compound	space group	case	theory	remark	result
CaF2	Fm-3m	La on Ca's site next to interstitial F, in its lowest form at each charge	HSE06	not checked against measurements	algebraically smallest eigenvalue of P_ij, the elastic dipole tensor, in the 0 charge state (positive if the crystal expands) 6.7 eV; median of the three elastic dipole tensor eigenvalues for the defect with charge 0 (positive when the crystal tends to expand) 7.8 eV; highest principal component of the elastic dipole tensor, P_max (charge state 0, positive for expansion of the host) 7.8 eV
WSi2	I4/mmm	substitutional zirconium on the silicon site	optB86b-vdW on r2SCAN geometries	not checked against measurements; may not be converged with the cell's size	Zr impurity formation energy, referenced to bulk Zr and bulk Si 2.10 eV
zinc-blende Ge0.5Si0.5	-	gold in an interstitial position, modeled as ordered, charge state q = +1, no phonon scattering by electrons or holes	PBEsol (partly with r2SCAN force constants) + T-matrix and Boltzmann transport	the same calculation in r2SCAN missed its lab check on dopants that give free carriers; may not be converged in the phonon mesh; rough, as it's largely extrapolated to long waves; the real, disordered material conducts heat much less well; rough, as an atom is too loosely held to be harmonic	phonon thermal conductivity at 300 K and a defect density of 1 × 10²¹ cm⁻³ 6.92 W m-1 K-1
a-InGaZnO (In:Ga:Zn = 1:1:2)	-	O atom (bonded to 1 Ga and 2 Zn; 3.01 Å from the defect) at an O vacancy (charge +2; the missing O was bonded to 2 In and 2 Zn; nearest metals Zn at 1.8 Å, In at 2.3 Å, In at 2.3 Å, Zn at 2.8 Å and Ga at 3.3 Å)	r2SCAN	such values missed their lab check; a learned potential made the glass; the sign means little, as η is near 1	¹⁷O quadrupolar coupling constant C_Q 3.55 MHz; EFG asymmetry parameter η 0.95
reaction tmeda* → CH3N(CH2)CH2CH2N(CH3)CH3* + H* on Al-terminated NiAl(100)	-	tmeda: tetramethylethylenediamine	rev-vdW-DF2	this method missed its lab check	barrier height from the adsorbed reactant to the transition state 1.21 eV; apparent activation energy relative to the gas-phase reactant -0.53 eV
monoclinic HfO2	-	niobium-yttrium pair (Nb(Hf)–Y(Hf)), charge -1, spin 1/2, about C1 symmetry, nucleus: O with 1 Nb at 2.02 Å and 2 Hf at 2.07 to 2.12 Å, 2.02 Å from the atom with the most spin	r2SCAN on HSE06 geometries	the sign means little, as η is near 1	¹⁷O quadrupolar coupling constant C_Q -1.44 MHz
polar Pca2₁ ZrO2 containing La on 6.25% of cation sites together with compensating O-site vacancies on 1.56% of O sites	-	(111)-oriented film at -2% epitaxial strain, biaxial, one Zr30La2O63 special quasirandom structure, uniform switching in which polar layers become spacers and vice versa	HSE06 on r2SCAN+rVV10 geometries	-	calculated E_g (at the transition state) 4.99 eV
polar orthorhombic (Pca21) HfO2 with Sc on 12.5% of the cation sites and compensating vacancies on 3.12% of the O sites	-	clamped to the polar phase's (111) plane at -2% biaxial strain, in its own lowest orientation, one quasi-random Hf28Sc4O62 cell	r2SCAN	not checked against measurements	smallest pseudocubic lattice constant 5.021 Å; middle pseudocubic lattice parameter 5.049 Å; maximum pseudocubic lattice parameter 5.172 Å
(2×1)-reconstructed Si(100) surface with each dimer atom capped by a single H	-	band of the skeletal bend at C bonded to two C and O (mixed with the rock of CH3 bonded to C; the 3rd highest in wavenumber of 4 such; 2 modes per cell) at the reacting site after the step Si-H* + Ir(acac)3 → Si-Ir(acac)2* + Hacac, cell covering 1.2 square nanometres	r2SCAN+rVV10	the product may have lower forms	contribution of the assigned motion to the band 59 %
amorphous gallium zinc oxide with an atomic Ga:Zn ratio of 2:1	-	O atom (bonded to 3 Ga at 1.79 to 2.08 Å), pristine, quenched model 4	LAK on r2SCAN geometries	such values missed their lab check; a learned potential made the glass	¹⁷O quadrupolar coupling constant C_Q 4.31 MHz
4H-SiC	-	vacancy-vacancy pair (Va(C)–Va(Si)), energetically preferred configuration in each charge state	HSE06	the spin is unsure; not checked against measurements	min eig(P_ij), elastic dipole tensor, q = +1, E_F − E_VBM = 0 (positive for expansion) -3.1 eV; intermediate principal value of the elastic dipole tensor (positive = expansive) for charge state +1, Fermi level at the VBM 0.0 eV; maximum eigenvalue of the elastic dipole tensor P_ij for q = +1 and E_F = E_VBM (positive = expansive) 5.1 eV
Nb_Hf in the Mo(110)/m-HfO2(010)/Mo(110) stack	-	2.4 Å from the outermost electrode layer at interface 1, site with 1 Mo + 5 O nearest neighbours, areal density 9.4×10¹³ cm⁻²	HSE06	one site in one model; includes another atom's leaving its site	electrons donated by the defect to the electrode (Bader) -0.49; niobium Bader charge 1.69 e
P replacing Si at the (114)[1-10] STGB in C11b MoSi2	-	Si substitutional site, 3.5 Å off the boundary plane, 1 solute/0.81 nm²	r2SCAN	not checked against measurements	solute segregation energy, referenced to a substitutional site in bulk MoSi2 (negative values favour segregation) -0.15 eV
polar Pca2₁ HfO2 containing Mg on 6.25% of cation sites together with compensating O-site vacancies on 3.12% of O sites	-	(001) layer under equibiaxial strain of -2%, one Hf30Mg2O62 special quasi-random cell, domain-wall-free polarization reversal through the tetragonal phase	LDA	the same calculation in r2SCAN+rVV10 missed its lab check; the tetragonal structure is distorted; real films switch at far lower fields	theoretical intrinsic coercivity from the steepest slope of the polarization-reversal path, forward 13.6 MV/cm; intrinsic coercive field from max. dE/dP along the path, backward switching 11.5 MV/cm
an O vacancy with added H near the interface of amorphous Al2O3 on β-Ga2O3(-201)	-	3.1 Å into the amorphous Al2O3 from interface 1	r2SCAN	one site in one model; a lower structure may be missing; the passivant doesn't stay bonded at the defect; includes a wider rearrangement of the stack; its depth differs with its charge; not checked against measurements	binding energy (positive if bound) relative to interstitial H 5.3 Å into the amorphous Al2O3 (Fermi level at the VBM of β-Ga2O3) -0.94 eV; binding energy (positive if bound) relative to interstitial H 5.3 Å into the amorphous Al2O3 (Fermi level at mid-gap of β-Ga2O3) -0.94 eV
α-quartz GeO2	P3121	Al on Ge's site next to F on O's site, charge +1, spin 1/2, about C1 symmetry, nucleus: O with 1 Al at 1.82 Å and 1 Ge at 1.84 Å, with the most spin	r2SCAN on HSE06 geometries	HSE06, which gave the structure, may spread the hole too far	¹⁷O quadrupolar coupling constant C_Q -9.28 MHz; local spin population from Voronoi analysis 0.663 electrons
cubic rocksalt (B1) AlN with beryllium and titanium substituting 12.5% and 12.5% of the cations, respectively	-	fully relaxed, single Al36Be6Ti6N48 SQS	PBEsol	the same calculation in r2SCAN+rVV10 missed its lab check	total energy relative to the wurtzite structure 144.4 meV per formula unit
CO on hydroxylated m-ZrO2 (-111) with 2.3 on-top OH, 2.3 bridging OH and 2.3 co-adsorbed H2O molecules per nm²	-	undissociated, 0.75 molecules/nm²	r2SCAN+rVV10	-	shortest C_ads–Zr_surf bond distance 2.58 Å; maximum change in C–O bond length upon adsorption -0.002 Å
diamond (Fd-3m) with Sb_C defects at a concentration of 1.4×10²¹ cm⁻³ (site fraction 0.781%)	-	periodic dopants in charge state q = 0, undoped lattice parameters from r2SCAN, w/o SOC	TASK on r2SCAN geometries	not checked against measurements	Fermi energy measured from the bottom of the conduction band 0.281 eV
wurtzite AlN	P63mc	oxygen-zirconium pair (O(N)–Zr(Al)), charge 0, spin 1, about Cs symmetry, nucleus: Al with 3 N at 1.88 to 1.93 Å and 1 O at 1.97 Å, 2.76 Å from the atom with the most spin	r2SCAN on HSE06 geometries	the ground state is unsure	²⁷Al quadrupolar coupling constant 12.0 MHz; local spin population from Voronoi analysis 0.195 electrons
intact Ga–O bond close to the Al2O3/In0.5Ga0.5As(110) interface	-	0.0 Å into the amorphous Al2O3 from interface 1, the upper (110) face of In0.5Ga0.5As against Al2O3, total charge 0, reaction: Ga-O + H2 → Ga-H + H-O	RPBE	one path at one site in one model; not checked against measurements	forward activation energy 0.69 eV; E_TS − E_FS 0.21 eV; reaction energy ΔE_r (E_FS − E_IS) 0.48 eV
WC	P-6m2	WC prototype, tensile loading in the [0001] direction at a fixed negative pressure of magnitude 2 GPa, other stresses relaxed, stress and strain referenced to the hydrostatic state	PBEsol	past the first instability in r2SCAN	true stress σ at a tensile strain of 27.5% 107.7 GPa; true stress σ at a tensile strain of 30% 107.7 GPa; true stress σ at a tensile strain of 32.5% 106.4 GPa; true stress σ at a tensile strain of 35% 104.0 GPa
a-InGaZnO (In:Ga:Zn = 10:1:1)	-	In atom (bonded to 5 O; to 6 O without the defect; 3.97 Å from the defect) at interstitial H (charge -1; as H on metal; nearest metals In at 1.8 Å, In at 2.8 Å, Zn at 2.9 Å, Ga at 3.2 Å and In at 3.2 Å)	HSE06 on r2SCAN geometries	such values missed their lab check, which had only other elements; a learned potential made the glass; usually not the lowest form at this charge; includes a lasting rearrangement of the glass	¹¹⁵In quadrupolar coupling constant C_Q -170 MHz
amorphous InGaZnO4 of low density (4.75 g/cm³)	-	In atom (with a share of the trapped electrons; neighbours O at 2.11, 2.15, 2.15 and 2.17 Å; nearest metal Ga at 3.03 Å; 2.01 Å from the defect) at an O vacancy (charge 0; the missing O was bonded to 2 In and 1 Ga; nearest metals Ga at 1.4 Å, In at 2.0 Å, In at 2.0 Å, Ga at 3.1 Å and Zn at 3.1 Å)	r2SCAN	a learned potential made the glass	Δn_s in the atomic sphere relative to the same atom without the defect 0.06